| compound | symmetry | system | theory | remark | result |
|---|---|---|---|---|---|
| Sn2GeC | Pm, #6 | - | WC | - | DOS within ~0.4 eV of EF 0.322 states/eV per atom |
| NiCuAl4 | P4/mmm | on the lattice of AgCuAl4 | DFT (PBE) | - | mean NN distance 2.558 Å; ⟨dNN⟩ (Ni site, 8-fold coordination) 2.538 Å |
| ordered PbTe0.25Se0.75 | Pm-3m, #221 | uniaxial [111] strain of -3.6% | DFT (r2SCAN) | - | computed energy gap 0.22 eV |
| PdNi3Ge2Si2 | Pm | at 5 GPa | DFT (PBE) | - | computed energy gap 0.00 eV |
| Co2PtNi | Pmmm, #47 | - | DFT (LDA) | - | mean atomic volume 11.4 Å³/atom |
| In6CrO12 | R-3 | - | PBEsol+U | - | mean atomic volume 12.0 Å³/atom |
| AgAu2N | P4/mmm | +1% biaxial strain in the (001) plane | PET-OMat-S (machine-learned potential) | - | strain energy per atom 2.732 meV/atom; ⟨σ∥⟩ (tension positive) 2.123 GPa |
| chalcopyrite AgAlTe2 | - | biaxially strained by +1.6% in the (001) plane, cell otherwise fixed | DFT (PBE) | - | lowest optical-branch frequency at the BZ center (negative for an imaginary mode) 33.65 1/cm |
| 2H delafossite AgCoO2 | - | (0001) in-plane biaxial strain of +1.5% | SevenNet-0 (machine-learned potential) | - | mean atomic volume 11.8 Å³/atom |
| ordered Sc0.5In0.5N | C2/m, #12 | - | vdW-DF | - | computed energy gap 1.27 eV |
| Zr3CoNi4Si4 | Pm, #6 | - | DFT (PBE) | doubtful: it includes the strain energy of another functional's geometry | E_f -0.74 eV atom⁻¹ |
| NbMo3S4Se4 | P3m1 | - | DFT (LDA) | - | DOS within ~0.4 eV of EF 0.205 states/eV per atom |
| Li2ScTa | Pmm2, #25 | uniaxial [100] strain of -0.75% | DFT (LDA) | - | a 2.697 Å; b-axis lattice constant 5.228 Å; c lattice constant 5.030 Å; ρ_calc 5.614 g cm⁻³; mean NN distance 2.697 Å; smallest first-neighbour distance of tantalum 2.697 Å |
| Mo3Mn3B4 | Pm, #6 | - | DFT (PBE) | - | mean atomic volume 10.2 Å³/atom |
| SnGeSi10 | Cm, #8 | shear strain of +2.25% between the [001] and [010] directions | DFT (PBEsol) | doubtful: the gap is so narrow that the bands may be crossed or inverted | computed energy gap 0.12 eV |
| Ti2MoCo | P4/mmm, #123 | - | DFT (r2SCAN) | - | DOS within ~0.2 eV of EF 0.984 states/eV per atom; average Fermi velocity 2.714 10⁵ m/s; largest local spin magnetic moment μ_spin 0.000 μ_B |